- Ti2Sn [P63/mmc], +2.4% biaxial strain in the (10-10) plane, other dimensions held: LDA computed energy band gap 0.0 eV
- MgHg₃Se₄ [R3m, #160]: HSE06 computed energy band gap 0.4 eV
- W₃TaS₆Te₂ [Imm2, #44]: HSE06+D3(BJ) computed energy band gap 0.0 eV
- CeAg₂In [Fm3̄m, #225]: PBEsol+SOC computed energy band gap 0.0 eV
- CuSn2Sb3 [Cc], at 4 GPa: r2SCAN computed energy band gap 0.0 eV
- Ti2TaCu6 [P6/mmm], at 1.5 GPa: r2SCAN computed energy band gap 0.0 eV
- Fe₃GaGe₂ [P6/mmm, #191]: r2SCAN computed energy band gap 0.0 eV
- CuSbSn [R-3m]: HSE06 computed energy band gap 0.0 eV
- 1T-VS2 [P-3m1], at 3 GPa: rev-vdW-DF2 computed energy band gap 0.0 eV
- AlTeF [P1̄, #2]: rev-vdW-DF2 computed energy band gap 1.9 eV
- chi-WCo₃, spin-unpolarized: r2SCAN computed energy band gap 0.0 eV
- Au₈Zn₂Sn [C2/m, #12]: WC computed energy band gap 0.0 eV
- C₆H₄N₂O₄ [P2₁/c, #14], under 1.5 GPa pressure: HISS computed energy band gap 3.6 eV
- Cr₂BiTe₆ [P3̄1m, #162], spin-unpolarized: r2SCAN computed energy band gap 0.0 eV
- PbGe₄SiN₈ [I4̄, #82]: RS-DDH computed energy band gap 2.5 eV
- Sn₂Pb₃Si₃ [Amm2, #38], (001) plane strained biaxially by +1.5%, remaining dimensions unchanged: HSE06 computed energy band gap 0.0 eV